Crystal	Symmetry	System	Theory	Net p spin on the atom (in its PAW sphere) [electrons]
quartz (SiO2)	P3221	pair made of a Mg-for-Si substitution and an interstitial F atom (Mg_{Si}–F_{i}), charge -2, spin 1/2, about C1 symmetry, nucleus: O with 1 Si at 1.67 Å and 1 Mg at 2.19 Å, part of the defect and with the most spin	hybrid DFT (HSE06)	0.697